Compound; Symmetry; Theory; Density [g/cm3]; Decomposition energy (negative if stable) [meV/atom]
Rb8Li8Mg7RuO16; Cm; HSEsol; 3.84; 80